First-principles data

formula  space group  case  method  electron affinity χ [eV]  measured
Sr2LaTa3O11  Immm  (001) surface, ending in Sr over 2 O, from the bulk band edges  HSE06  2.9  -
Ca₂GeS₄ (100)  Pnma, no. 62  outermost layer Ca, subsurface 2 S, from the bulk band edges  HSE06  3.6  -
La₄Ti₃O₁₂ (01-12)  R-3, no. 148  outermost layer O, subsurface Ti, from the bulk band edges  HSE06  2.4  -
CuPN₂ (110)  I-42d, no. 122  outermost layer N, subsurface CuP, from the bulk band edges  r²SCAN  3.2  -
MgCd3Se4  P-43m  (110) surface, ending in MgCdSe2 over Cd2Se2, from the bulk band edges  HSE06  4.4  -
CsSeCN  Pnma  (001) surface, ending in Se over Cs, from the bulk band edges  HSE06  0.8  -
lanthanum iron borate (11-23)  R32, no. 155  outermost layer 2 O (out of 3 O), subsurface B, half a layer of Fe, O, half a layer of O, Fe, half a layer of B, O (out of LaO), half a layer of O and 3 O, from the bulk band edges  r2SCAN+U  4.3  -
21R-silicon carbide (10-11)  R3m, no. 160  outermost layer Si, subsurface C, Si, C and Si, from the bulk band edges  HSE06  3.5  SiC (4H, P63mc): electron affinity 3.2 eV